First-principles data

H/Si(100)-(2×1) (1 ML, one H per dimer atom) / PBEsol ΔSCF on r²SCAN+rVV10 geometries / silicon 2p3/2 ionisation energy (interior line, approx. 4 Å below the surface, relative to vacuum, calibrated against a single measured line) 103.99 eV